DFT results

r2SCAN+U run on rhombohedral MnCaLi2Cl6 [R3] finished: onset of opposite-spin states below the top of the valence band = 0.70 eV, spin splitting between the conduction band edges = 0.44 eV
r2SCAN+rVV10 run on monoclinic C16H12CuN4O4 [C2/c] finished: onset of opposite-spin states below the top of the valence band = 0.44 eV, spin splitting between the conduction band edges = 1.24 eV
r2SCAN+U run on monoclinic MnCd2PbO6 [P21/c] finished: onset of opposite-spin states below the top of the valence band = 0.02 eV, spin splitting between the conduction band edges = 0.33 eV
DFT-r2SCAN run on tetragonal Am2Be2GeO7 [P-421m] finished: onset of opposite-spin states below the top of the valence band = 2.10 eV, spin splitting between the conduction band edges = 2.29 eV
r2SCAN+rVV10 run on triclinic C18H20CuN6O10 [P-1] finished: onset of opposite-spin states below the top of the valence band = 0.39 eV, spin splitting between the conduction band edges = 0.16 eV
r2SCAN+rVV10 run on triclinic C8H8EuNO9 [P-1] finished: onset of opposite-spin states below the top of the valence band = 0.05 eV, spin splitting between the conduction band edges = 2.88 eV
r2SCAN+U run on monoclinic NpBa2Na3O6 [C2/m] finished: onset of opposite-spin states below the top of the valence band = 1.49 eV, spin splitting between the conduction band edges = 0.69 eV
r2SCAN+U run on monoclinic NpTl2KBr6 [P21/c] finished: onset of opposite-spin states below the top of the valence band = 1.03 eV, spin splitting between the conduction band edges = 0.41 eV
r2SCAN+U run on monoclinic MoDySr2O6 [P21/c] finished: onset of opposite-spin states below the top of the valence band = 1.85 eV, spin splitting between the conduction band edges = 0.54 eV
r2SCAN+U+rVV10 run on PbMn5Br12 [C2/m] finished: onset of opposite-spin states below the top of the valence band = 0.09 eV, spin splitting between the conduction band edges = 0.36 eV
DFT-r2SCAN run on tetragonal EuHBr [P4/nmm] finished: onset of opposite-spin states below the top of the valence band = 2.93 eV, spin splitting between the conduction band edges = 0.47 eV
r2SCAN+rVV10 run on cubic GdKCs2Br6 [Fm-3m] finished: onset of opposite-spin states below the top of the valence band = 0.00 eV, spin splitting between the conduction band edges = 0.91 eV
r2SCAN+U run on trigonal MnCdPbF6 [P-31c] finished: onset of opposite-spin states below the top of the valence band = 1.61 eV, spin splitting between the conduction band edges = 0.17 eV
r2SCAN+U run on BaDyFe4O7 [P1] finished: onset of opposite-spin states below the top of the valence band = 0.22 eV, spin splitting between the conduction band edges = 0.42 eV
DFT-r2SCAN run on monoclinic ReCs2F7 [C2/c] finished: onset of opposite-spin states below the top of the valence band = 2.53 eV, spin splitting between the conduction band edges = 0.75 eV
r2SCAN+U run on rhombohedral Cr2MnCoO6 [R3] finished: onset of opposite-spin states below the top of the valence band = 0.67 eV, spin splitting between the conduction band edges = 0.85 eV
DFT-r2SCAN run on monoclinic EuK3F7 [Cm] finished: onset of opposite-spin states below the top of the valence band = 0.10 eV, spin splitting between the conduction band edges = 3.79 eV
DFT-r2SCAN run on monoclinic PuCr2Na3S6 [C2/m] finished: onset of opposite-spin states below the top of the valence band = 1.56 eV, spin splitting between the conduction band edges = 0.67 eV
r2SCAN+U run on monoclinic U2P3O12 [Cc] finished: onset of opposite-spin states below the top of the valence band = 2.30 eV, spin splitting between the conduction band edges = 0.26 eV
DFT-r2SCAN run on trigonal LaB12H12 [P31c] finished: onset of opposite-spin states below the top of the valence band = 5.53 eV, spin splitting between the conduction band edges = 0.21 eV
r2SCAN+rVV10 run on rhombohedral URa4S6 [R-3c] finished: onset of opposite-spin states below the top of the valence band = 1.53 eV, spin splitting between the conduction band edges = 0.69 eV
r2SCAN+U run on tetragonal VTlCs2OF5 [I4mm] finished: onset of opposite-spin states below the top of the valence band = 1.32 eV, spin splitting between the conduction band edges = 0.76 eV
r2SCAN+U+rVV10 run on monoclinic MoAg3Cl7 [Cm] finished: onset of opposite-spin states below the top of the valence band = 0.13 eV, spin splitting between the conduction band edges = 2.02 eV
DFT-r2SCAN run on orthorhombic PuNiRbS3 [Cmcm] finished: onset of opposite-spin states below the top of the valence band = 0.48 eV, spin splitting between the conduction band edges = 1.36 eV